Computed values

[r2SCAN+rVV10] OH-terminated amorphous SiO₂ (4.1 OH nm⁻²), C atom (in a molecule with no bond to the surface; bonded to 3 H and Si; one of 3 alike) of intact adsorbed SiMe3Cl, areal coverage of 0.69 per square nanometer (remark: one small patch, and a learned potential made the glass; the surface is metastable, as it has a lower form): length of the C–H bond = 1.09 Å, length of the C–Si bond = 1.85 Å, height z (z = 0 at the top heavy atom of the adsorbate-free surface) = -1.6 Å